Simulation summary

Calculations on an O atom (bonded to 4 In; 3.11 Å from the defect) at interstitial H (charge -1; as a hydroxyl; nearest metals Ga at 2.4 Å, In at 2.5 Å, In at 2.6 Å, Ga at 2.9 Å and In at 3.1 Å) in a-InGaZnO (In:Ga:Zn = 3:1:1) with DFT (r2SCAN) (remark: such values missed their lab check; a learned potential made the glass; it may ionize in a larger cell; metals trap two of the electrons, and in HSE06 such forms are almost never as stable as charge +1; includes a lasting rearrangement of the glass; the sign means little, as η is near 1) yield a quadrupole coupling C_Q of ¹⁷O of -2.38 MHz and a field-gradient asymmetry η of 0.92.

With DFT (r2SCAN), we obtain for an O atom (bonded to 2 In and 1 Ga; to 2 In, 1 Ga and 1 Zn without the defect; 3.37 Å from the defect) at interstitial H (charge +1; as a hydroxyl; nearest metals Ga at 2.6 Å, Zn at 2.6 Å, In at 2.7 Å, In at 2.7 Å and In at 2.7 Å) in a-InGaZnO (In:Ga:Zn = 2:3:1) (remark: such values missed their lab check; a learned potential made the glass; the structure isn't a minimum in HSE06; includes a lasting rearrangement of the glass) a quadrupole coupling C_Q of ¹⁷O of 3.41 MHz and a field-gradient asymmetry η of 0.79.

With HSE06 on r2SCAN geometries, we obtain for an O atom (bonded to 2 Ga and 1 Zn; 2.76 Å from the defect) at an O vacancy holding one H (charge +1; as H on metal; the missing O was bonded to 2 Ga and 1 Zn; nearest metals Ga at 1.6 Å, Zn at 2.6 Å, Ga at 2.7 Å, Ga at 2.9 Å and Ga at 3.1 Å) in a-InGaZnO (In:Ga:Zn = 1:2:1) (remark: such values missed their lab check; a learned potential made the glass) a quadrupole coupling C_Q of ¹⁷O of 5.91 MHz.

Calculations on an O atom (bonded to 2 In and 2 Zn at 1.96 to 2.28 Å) in a-InZnO (In:Zn = 1:1) (defect-free, quenched sample 7) with HSE06 on r2SCAN geometries (remark: such values missed their lab check; a learned potential made the glass) yield a quadrupole coupling C_Q of ¹⁷O of 1.72 MHz.

Calculations on an O atom (bonded to 3 In; 2.64 Å from the defect) at interstitial H (charge +1; as a hydroxyl; nearest metals In at 2.5 Å, In at 2.5 Å, In at 2.8 Å, In at 3.0 Å and In at 3.3 Å) in a-InGaZnO (In:Ga:Zn = 4:1:1) with LAK on r2SCAN geometries (remark: such values missed their lab check; a learned potential made the glass) yield a quadrupole coupling C_Q of ¹⁷O of 3.86 MHz.

Calculations on an O atom (bonded to 3 In and 1 Ga; to 2 In and 1 Ga without the defect; 3.65 Å from the defect) at an O vacancy holding two H (charge +2; as one H on metal and a hydroxyl; the missing O was bonded to 3 In and 1 Ga; nearest metals In at 2.1 Å, Ga at 2.2 Å, In at 2.2 Å, In at 2.5 Å and In at 3.4 Å) in a-InGaO (In:Ga = 3:1) with DFT (r2SCAN) (remark: such values missed their lab check; a learned potential made the glass) yield a quadrupole coupling C_Q of ¹⁷O of -3.08 MHz and a field-gradient asymmetry η of 0.41.

With DFT (r2SCAN), we obtain for an O atom (bonded to 2 Ga and 1 Zn; 3.09 Å from the defect) at an O vacancy holding two H (charge 0; as two H on metals; the missing O was bonded to 1 In, 1 Ga and 2 Zn; nearest metals Zn at 1.9 Å, Zn at 2.0 Å, In at 2.2 Å, Ga at 2.3 Å and Ga at 3.6 Å) in a-InGaZnO (In:Ga:Zn = 1:4:1) (remark: such values missed their lab check; a learned potential made the glass; includes a lasting rearrangement of the glass) a quadrupole coupling C_Q of ¹⁷O of 3.77 MHz and a field-gradient asymmetry η of 0.67.

Calculations on an O atom (bonded to 2 In and 1 Ga; 2.56 Å from the defect) at an O vacancy (charge +2; the missing O was bonded to 4 In; nearest metals In at 2.3 Å, In at 2.4 Å, In at 2.5 Å, In at 2.6 Å and Ga at 3.5 Å) in amorphous In-Ga-Zn oxide (In:Ga:Zn = 3:1:2) with DFT (r2SCAN) (remark: such values missed their lab check; a learned potential made the glass) yield a quadrupole coupling C_Q of ¹⁷O of 5.67 MHz and a field-gradient asymmetry η of 0.58.

With LAK on r2SCAN geometries, we obtain for an O atom (bonded to 3 In and 1 Ga; 2.77 Å from the defect) at an O vacancy holding one H (charge +1; as H on metal; the missing O was bonded to 1 In, 1 Ga and 1 Zn; nearest metals Zn at 1.8 Å, In at 2.0 Å, Ga at 2.5 Å, Ga at 3.3 Å and In at 3.7 Å) in amorphous InGaZnO4 generated with a cooling rate of 3 K/ps (remark: such values missed their lab check; a learned potential made the glass) a quadrupole coupling C_Q of ¹⁷O of -1.50 MHz.

Calculations on an O atom (bonded to 3 In and 1 Ga; 3.15 Å from the defect) at interstitial H (charge -1; as a hydroxyl; nearest metals In at 2.6 Å, In at 2.6 Å, In at 2.8 Å, In at 2.9 Å and Zn at 2.9 Å) in a-InGaZnO (In:Ga:Zn = 10:1:1) with DFT (r2SCAN) (remark: such values missed their lab check; a learned potential made the glass; metals trap two of the electrons, and in HSE06 such forms are almost never as stable as charge +1; includes a lasting rearrangement of the glass) yield a quadrupole coupling C_Q of ¹⁷O of -3.07 MHz and a field-gradient asymmetry η of 0.63.

With DFT (r2SCAN), we obtain for an O atom (bonded to 2 In and 1 Ga at 1.83 to 2.22 Å) in a-InGaO (In:Ga = 1:1) (defect-free, quenched sample 5) (remark: such values missed their lab check; a learned potential made the glass) a quadrupole coupling C_Q of ¹⁷O of 5.40 MHz and a field-gradient asymmetry η of 0.43.

Calculations on an O atom (bonded to 3 In; 2.82 Å from the defect) at an O vacancy holding one H (charge -1; as H on metal; the missing O was bonded to 2 In and 1 Ga; nearest metals In at 1.9 Å, In at 2.0 Å, Ga at 2.8 Å, In at 3.4 Å and In at 3.4 Å) in a-InGaO (In:Ga = 2:1) with DFT (r2SCAN) (remark: such values missed their lab check; a learned potential made the glass; it may ionize in a larger cell; metals trap two of the electrons, and in HSE06 such forms are almost never as stable as charge +1; includes a lasting rearrangement of the glass) yield a quadrupole coupling C_Q of ¹⁷O of 2.90 MHz and a field-gradient asymmetry η of 0.25.

With LAK on r2SCAN geometries, we obtain for an O atom (bonded to 2 Ga and 1 Zn; 2.51 Å from the defect) at an O vacancy with one H 2.4 Å away (charge -1; as H on metal; the missing O was bonded to 1 In, 1 Ga and 2 Zn; the metals nearest to the vacant site are Zn at 1.5 Å, Zn at 1.6 Å, In at 2.0 Å, Ga at 3.0 Å and Ga at 3.6 Å) in a-InGaZnO (In:Ga:Zn = 1:1:2) (remark: such values missed their lab check; a learned potential made the glass; it may ionize in a larger cell; metals trap two of the electrons, and in HSE06 such forms are almost never as stable as charge +1; includes a lasting rearrangement of the glass) a quadrupole coupling C_Q of ¹⁷O of 5.13 MHz.

With HSE06 on r2SCAN geometries, we obtain for an O atom (neighbours Ga at 1.88 Å (which has 3 O), Ga at 1.92 Å (5 O), Zn at 1.99 Å (4 O); 1.79 Å from the defect) at an O vacancy with one H 4.0 Å away (charge -1; as H on metal; the missing O was bonded to 2 Ga and 2 Zn; the metals nearest to the vacant site are Ga at 1.3 Å, Zn at 1.8 Å, Zn at 2.1 Å, Zn at 3.2 Å and Zn at 3.4 Å) in a-GaZnO (Ga:Zn = 1:1) (remark: such values missed their lab check; a learned potential made the glass; metals trap two of the electrons; the sign means little, as η is near 1) a quadrupole coupling C_Q of ¹⁷O of 4.42 MHz and a field-gradient asymmetry η of 0.91.

With HSE06 on r2SCAN geometries, we obtain for an O atom (neighbours Ga at 1.83 Å (which has 4 O), Ga at 1.91 Å (4 O), Zn at 2.00 Å (5 O); 2.59 Å from the defect) at an O vacancy (charge 0; the missing O was bonded to 3 Ga; nearest metals Ga at 1.5 Å, Ga at 1.8 Å, Ga at 2.4 Å, Zn at 3.2 Å and Ga at 3.5 Å) in amorphous Ga-Zn oxide (Ga:Zn = 5:1) (remark: such values missed their lab check; a learned potential made the glass) a quadrupole coupling C_Q of ¹⁷O of 6.13 MHz and a field-gradient asymmetry η of 0.64.

Calculations on an O atom (bonded to 1 Ga and 2 Zn; 2.82 Å from the defect) at an O vacancy holding two H (charge 0; as two H on metals; the missing O was bonded to 1 Ga and 3 Zn; nearest metals Zn at 1.6 Å, Ga at 2.0 Å, Zn at 2.2 Å, Zn at 2.3 Å and Ga at 3.3 Å) in a-GaZnO (Ga:Zn = 1:5) with HSE06 on r2SCAN geometries (remark: such values missed their lab check; a learned potential made the glass) yield a quadrupole coupling C_Q of ¹⁷O of 4.98 MHz.

With LAK on r2SCAN geometries, we obtain for an O atom (neighbours Ga at 1.81 Å (which has 4 O), Ga at 1.82 Å (4 O), Ga at 1.92 Å (3 O); 3.01 Å from the defect) at an O vacancy (charge 0; the missing O was bonded to 3 Ga; nearest metals Ga at 1.6 Å, Ga at 1.6 Å, Ga at 2.7 Å, Ga at 3.1 Å and Ga at 3.6 Å) in amorphous Ga2O3 (remark: such values missed their lab check; a learned potential made the glass) a quadrupole coupling C_Q of ¹⁷O of 4.93 MHz and a field-gradient asymmetry η of 0.14.

With DFT (r2SCAN), we obtain for an O atom (bonded to 4 In; 3.04 Å from the defect) at an O vacancy (charge 0; the missing O was bonded to 3 In; nearest metals In at 1.8 Å, In at 1.9 Å, In at 2.4 Å, Zn at 3.0 Å and In at 3.8 Å) in a-InZnO (In:Zn = 5:1) (remark: such values missed their lab check; a learned potential made the glass) a quadrupole coupling C_Q of ¹⁷O of -2.16 MHz and a field-gradient asymmetry η of 0.73.

Calculations on an O atom (bonded to 1 In and 3 Zn; 2.60 Å from the defect) at an O vacancy holding one H (charge -1; as H on metal; the missing O was bonded to 1 In and 3 Zn; nearest metals Zn at 1.7 Å, Zn at 1.9 Å, Zn at 2.0 Å, In at 2.4 Å and Zn at 3.6 Å) in amorphous In-Ga-Zn oxide (In:Ga:Zn = 1:1:4) with DFT (r2SCAN) (remark: such values missed their lab check; a learned potential made the glass; it may ionize in a larger cell; metals trap two of the electrons, and in HSE06 such forms are almost never as stable as charge +1; includes a lasting rearrangement of the glass; the sign means little, as η is near 1) yield a quadrupole coupling C_Q of ¹⁷O of -2.01 MHz and a field-gradient asymmetry η of 0.91.

Calculations on an O atom (bonded to 1 In and 2 Ga at 1.87 to 2.11 Å) in a-InGaO (In:Ga = 1:2) (defect-free, quenched sample 3) with HSE06 on r2SCAN geometries (remark: such values missed their lab check; a learned potential made the glass) yield a quadrupole coupling C_Q of ¹⁷O of 6.32 MHz.

With HSE06 on r2SCAN geometries, we obtain for an O atom (bonded to 3 In at 2.04 to 2.18 Å) in amorphous In-Ga-Zn oxide (In:Ga:Zn = 2:1:3) (defect-free, quenched sample 3) (remark: such values missed their lab check; a learned potential made the glass) a quadrupole coupling C_Q of ¹⁷O of 5.45 MHz.

With DFT (r2SCAN), we obtain for an O atom (bonded to 2 In and 1 Ga at 1.82 to 2.17 Å) in a-InGaZnO (In:Ga:Zn = 3:2:1) (defect-free, quenched sample 4) (remark: such values missed their lab check; a learned potential made the glass) a quadrupole coupling C_Q of ¹⁷O of 3.27 MHz and a field-gradient asymmetry η of 0.81.

With HSE06 on r2SCAN geometries, we obtain for an O atom (bonded to 3 Ga and 1 Zn at 1.88 to 2.28 Å) in a-GaZnO (Ga:Zn = 2:1) (defect-free, quenched sample 5) (remark: such values missed their lab check; a learned potential made the glass) a quadrupole coupling C_Q of ¹⁷O of -3.57 MHz.

Calculations on an O atom (bonded to 1 In and 2 Zn; 2.77 Å from the defect) at an O vacancy (charge +2; the missing O was bonded to 2 In, 1 Ga and 1 Zn; nearest metals Zn at 2.2 Å, In at 2.3 Å, In at 2.3 Å, Ga at 2.9 Å and Ga at 3.2 Å) in amorphous In-Ga-Zn oxide (In:Ga:Zn = 1:3:2) with HSE06 on r2SCAN geometries (remark: such values missed their lab check; a learned potential made the glass) yield a quadrupole coupling C_Q of ¹⁷O of 3.40 MHz.